DFT results

Formula, Symmetry, Functional, net magnetic moment μ [μ_B/atom]
MgGa₂GeO₆, No. 146, HSE06, 0.00